{"formula": "one added water molecule (whole or as two hydroxyls) in amorphous In-Ga oxide (In:Ga = 3:1)", "case": "at a site beside a void where it rests at charge 0 as two hydroxyls, with O bonded to Ga at 1.95 Å, In at 2.14 Å, In at 2.30 Å, and O bonded to Ga at 1.88 Å, In at 2.24 Å", "xc": "DD-PBE0", "remark": "a learned potential made the glass; not checked against measurements, and a related check on crystals missed; one site in one model; includes a lasting rearrangement of the glass", "E(2 OH) − E(intact molecule) [eV]": -0.85}
{"formula": "water interstitial (H2O or 2 OH) in amorphous In-Ga-Zn oxide of atomic ratio In:Ga:Zn = 10:1:1", "case": "void-adjacent site average", "xc": "r²SCAN", "remark": "a learned potential made the glass; not checked against measurements, and a related check on crystals missed", "E(2 OH) − E(intact molecule) [eV]": -0.76}
{"formula": "single water molecule incorporated molecularly or as two hydroxyl groups in amorphous InGaZnO4 with a low density of 4.75 g cm⁻³", "case": "void-adjacent site average", "xc": "r²SCAN", "remark": "a learned potential made the glass; not checked against measurements, and a related check on crystals missed", "E(2 OH) − E(intact molecule) [eV]": -0.45}
{"formula": "water interstitial (H2O or 2 OH) in amorphous In-Ga-Zn oxide of atomic ratio In:Ga:Zn = 1:1:2", "case": "at a site beside a void where it rests at charge 0 as two hydroxyls, with O bonded to Ga at 1.91 Å, In at 2.13 Å, and O bonded to Zn at 1.98 Å, In at 2.21 Å", "xc": "r²SCAN", "remark": "a learned potential made the glass; not checked against measurements, and a related check on crystals missed; one site in one model; includes a lasting rearrangement of the glass", "E(2 OH) − E(intact molecule) [eV]": -0.25}
{"formula": "water interstitial (H2O or 2 OH) in amorphous In-Ga-Zn oxide of atomic ratio In:Ga:Zn = 3:2:1", "case": "at a site beside a void where it rests at charge 0 as two hydroxyls, with O bonded to Ga at 1.96 Å, In at 2.11 Å, and O bonded to Ga at 2.01 Å, Zn at 2.15 Å, In at 2.28 Å", "xc": "HSE06 (relaxed in HSE06)", "remark": "a learned potential made the glass; not checked against measurements, and a related check on crystals missed; one site in one model", "E(2 OH) − E(intact molecule) [eV]": -0.81}
{"formula": "one added water molecule (whole or as two hydroxyls) in amorphous In-Zn oxide (In:Zn = 1:1)", "case": "at a site beside a void where it rests at charge 0 as two hydroxyls, with O bonded to Zn at 1.99 Å, Zn at 2.12 Å, Zn at 2.47 Å, and O bonded to Zn at 2.02 Å, In at 2.22 Å, Zn at 2.36 Å", "xc": "HISS", "remark": "a learned potential made the glass; not checked against measurements, and a related check on crystals missed; one site in one model", "E(2 OH) − E(intact molecule) [eV]": -1.03}
{"formula": "one added water molecule (whole or as two hydroxyls) in amorphous In-Ga-Zn oxide (In:Ga:Zn = 4:2:3)", "case": "at a site beside a void where it rests at charge 0 as two hydroxyls, with O bonded to In at 2.21 Å, In at 2.24 Å, Zn at 2.44 Å, and O bonded to In at 2.17 Å, In at 2.21 Å", "xc": "DD-PBE0", "remark": "a learned potential made the glass; not checked against measurements, and a related check on crystals missed; one site in one model", "E(2 OH) − E(intact molecule) [eV]": -0.37}
{"formula": "one added water molecule (whole or as two hydroxyls) in amorphous In-Ga oxide (In:Ga = 2:1)", "case": "at a site beside a void where it rests at charge 0 as two hydroxyls, with O bonded to Ga at 1.88 Å, Ga at 1.98 Å, and O bonded to In at 2.14 Å, In at 2.20 Å", "xc": "r²SCAN", "remark": "a learned potential made the glass; not checked against measurements, and a related check on crystals missed; one site in one model", "E(2 OH) − E(intact molecule) [eV]": -0.17}
{"formula": "water interstitial (H2O or 2 OH) in amorphous In-Ga-Zn oxide of atomic ratio In:Ga:Zn = 2:1:2", "case": "at a site beside a void where it rests at charge 0 as a whole molecule, with O bonded to Zn at 2.07 Å", "xc": "HISS", "remark": "a learned potential made the glass; not checked against measurements, and a related check on crystals missed; one site in one model", "E(2 OH) − E(intact molecule) [eV]": -0.10}
{"formula": "one added water molecule (whole or as two hydroxyls) in amorphous Ga2O3", "case": "at a site beside a void where it rests at charge 0 as two hydroxyls, with O bonded to Ga at 1.90 Å, Ga at 1.97 Å, and O bonded to Ga at 1.91 Å, Ga at 2.02 Å", "xc": "r²SCAN", "remark": "a learned potential made the glass; not checked against measurements, and a related check on crystals missed; one site in one model", "E(2 OH) − E(intact molecule) [eV]": -0.41}
{"formula": "water interstitial (H2O or 2 OH) in amorphous In-Ga-Zn oxide of atomic ratio In:Ga:Zn = 2:3:1", "case": "at a site beside a void where it rests at charge 0 as two hydroxyls, with O bonded to In at 2.09 Å, In at 2.21 Å, and O bonded to Zn at 1.94 Å, In at 2.14 Å", "xc": "HSE06 (relaxed in HSE06)", "remark": "a learned potential made the glass; not checked against measurements, and a related check on crystals missed; one site in one model", "E(2 OH) − E(intact molecule) [eV]": -0.53}
{"formula": "water interstitial (H2O or 2 OH) in amorphous In-Ga-Zn oxide of atomic ratio In:Ga:Zn = 1:4:1", "case": "at a site beside a void where it rests at charge 0 as two hydroxyls, with O bonded to Ga at 1.84 Å, Zn at 2.09 Å, and O bonded to In at 2.21 Å, In at 2.26 Å, In at 2.44 Å", "xc": "HSE06 (relaxed in HSE06)", "remark": "a learned potential made the glass; not checked against measurements, and a related check on crystals missed; one site in one model", "E(2 OH) − E(intact molecule) [eV]": -0.91}
{"formula": "water interstitial (H2O or 2 OH) in amorphous In-Ga-Zn oxide of atomic ratio In:Ga:Zn = 1:3:2", "case": "at a site beside a void where it rests at charge 0 as two hydroxyls, with O bonded to Ga at 1.89 Å, Zn at 2.00 Å, Zn at 2.28 Å, and O bonded to Ga at 1.94 Å, Zn at 1.99 Å", "xc": "r²SCAN", "remark": "a learned potential made the glass; not checked against measurements, and a related check on crystals missed; one site in one model", "E(2 OH) − E(intact molecule) [eV]": -0.91}
{"formula": "amorphous In2O3 with one added water molecule (intact or forming two hydroxyl groups)", "case": "at a site beside a void where it rests at charge 0 as two hydroxyls, with O bonded to In at 2.20 Å, In at 2.23 Å, and O bonded to In at 2.20 Å, In at 2.35 Å, In at 2.42 Å", "xc": "DD-PBE0", "remark": "a learned potential made the glass; not checked against measurements, and a related check on crystals missed; one site in one model", "E(2 OH) − E(intact molecule) [eV]": -0.61}
{"formula": "water interstitial (H2O or 2 OH) in amorphous In-Ga-Zn oxide of atomic ratio In:Ga:Zn = 4:1:1", "case": "at a site beside a void where it rests at charge 0 as two hydroxyls, with O bonded to Zn at 2.08 Å, In at 2.26 Å, In at 2.26 Å, and O bonded to In at 2.09 Å, In at 2.17 Å", "xc": "HSE06 (relaxed in HSE06)", "remark": "a learned potential made the glass; not checked against measurements, and a related check on crystals missed; one site in one model", "E(2 OH) − E(intact molecule) [eV]": -0.43}
{"formula": "one added water molecule (whole or as two hydroxyls) in amorphous Ga-Zn oxide (Ga:Zn = 1:1)", "case": "at a site beside a void where it rests at charge 0 as two hydroxyls, with O bonded to Ga at 1.85 Å, Zn at 1.99 Å, Zn at 2.49 Å, and O bonded to Ga at 1.98 Å, Zn at 2.01 Å, Zn at 2.09 Å", "xc": "HSE06", "remark": "a learned potential made the glass; not checked against measurements, and a related check on crystals missed; one site in one model; includes a lasting rearrangement of the glass", "E(2 OH) − E(intact molecule) [eV]": -0.26}
{"formula": "water interstitial (H2O or 2 OH) in amorphous In-Ga-Zn oxide of atomic ratio In:Ga:Zn = 3:1:2", "case": "at a site beside a void where it rests at charge 0 as two hydroxyls, with O bonded to Zn at 2.05 Å, In at 2.23 Å, In at 2.36 Å, and O bonded to In at 2.07 Å, In at 2.15 Å", "xc": "HSE06 (relaxed in HSE06)", "remark": "a learned potential made the glass; not checked against measurements, and a related check on crystals missed; one site in one model", "E(2 OH) − E(intact molecule) [eV]": -0.35}
{"formula": "one added water molecule (whole or as two hydroxyls) in amorphous In-Zn oxide (In:Zn = 5:1)", "case": "at a site beside a void where it rests at charge 0 as two hydroxyls, with O bonded to Zn at 2.01 Å, Zn at 2.06 Å, In at 2.16 Å, and O bonded to In at 2.25 Å, In at 2.27 Å, In at 2.28 Å", "xc": "r²SCAN", "remark": "a learned potential made the glass; not checked against measurements, and a related check on crystals missed; one site in one model; includes a lasting rearrangement of the glass", "E(2 OH) − E(intact molecule) [eV]": -0.53}
{"formula": "water interstitial (H2O or 2 OH) in amorphous In-Ga-Zn oxide of atomic ratio In:Ga:Zn = 5:1:3", "case": "at a site beside a void where it rests at charge 0 as two hydroxyls, with O bonded to Zn at 1.93 Å, In at 2.14 Å, and O bonded to In at 2.18 Å, Zn at 2.22 Å, In at 2.25 Å", "xc": "HSE06 (relaxed in HSE06)", "remark": "a learned potential made the glass; not checked against measurements, and a related check on crystals missed; one site in one model", "E(2 OH) − E(intact molecule) [eV]": -0.37}
{"formula": "one added water molecule (whole or as two hydroxyls) in amorphous In-Zn oxide (In:Zn = 1:3)", "case": "at a site beside a void where it rests at charge 0 as two hydroxyls, with O bonded to Zn at 2.00 Å, Zn at 2.02 Å, Zn at 2.04 Å, and O bonded to In at 2.16 Å, Zn at 2.21 Å, Zn at 2.26 Å", "xc": "HSE06 (relaxed in HSE06)", "remark": "a learned potential made the glass; not checked against measurements, and a related check on crystals missed; one site in one model", "E(2 OH) − E(intact molecule) [eV]": -0.33}
{"formula": "water interstitial (H2O or 2 OH) in amorphous In-Ga-Zn oxide of atomic ratio In:Ga:Zn = 1:1:4", "case": "at a site beside a void where it rests at charge 0 as two hydroxyls, with O bonded to Zn at 2.06 Å, Zn at 2.07 Å, Zn at 2.14 Å, and O bonded to Ga at 2.02 Å, Zn at 2.03 Å, Zn at 2.24 Å", "xc": "HSE06 (relaxed in HSE06)", "remark": "a learned potential made the glass; not checked against measurements, and a related check on crystals missed; one site in one model", "E(2 OH) − E(intact molecule) [eV]": -0.60}
{"formula": "water interstitial (H2O or 2 OH) in amorphous In-Ga-Zn oxide of atomic ratio In:Ga:Zn = 2:1:1", "case": "void-adjacent site average", "xc": "r²SCAN", "remark": "a learned potential made the glass; not checked against measurements, and a related check on crystals missed", "E(2 OH) − E(intact molecule) [eV]": -0.52}
{"formula": "one added water molecule (whole or as two hydroxyls) in amorphous In-Zn oxide (In:Zn = 1:2)", "case": "at a site beside a void where it rests at charge 0 as two hydroxyls, with O bonded to Zn at 2.02 Å, In at 2.15 Å, In at 2.26 Å, and O bonded to Zn at 2.01 Å, Zn at 2.04 Å, In at 2.16 Å", "xc": "HSE06", "remark": "a learned potential made the glass; not checked against measurements, and a related check on crystals missed; one site in one model", "E(2 OH) − E(intact molecule) [eV]": -0.67}
{"formula": "one added water molecule (whole or as two hydroxyls) in amorphous In-Zn oxide (In:Zn = 1:5)", "case": "at a site beside a void where it rests at charge 0 as two hydroxyls, with O bonded to Zn at 2.05 Å, Zn at 2.06 Å, Zn at 2.21 Å, and O bonded to Zn at 1.95 Å, Zn at 2.01 Å, Zn at 2.05 Å", "xc": "DD-PBE0", "remark": "a learned potential made the glass; not checked against measurements, and a related check on crystals missed; one site in one model; includes a lasting rearrangement of the glass", "E(2 OH) − E(intact molecule) [eV]": -0.75}